ZrCoP (Pnma)
functional: r2SCAN
average vibrational frequency of the zirconium atoms: 197 cm^-1
average vibrational frequency of the cobalt atoms: 204 cm^-1
average vibrational frequency of the phosphorus atoms: 336 cm^-1

In2Te2Se (Cc, monoclinic)
functional: r2SCAN+rVV10 and r2SCAN
position of the strongest Raman peak: 115 cm^-1
percent area of the most intense Raman band: 47
scattering efficiency of the most intense Raman band: 13000 ×10⁻⁹ per cm per sr
sum of the scattering efficiencies of all Raman lines: 28000 ×10⁻⁹ per cm per sr
directionally averaged high-frequency permittivity: 8.08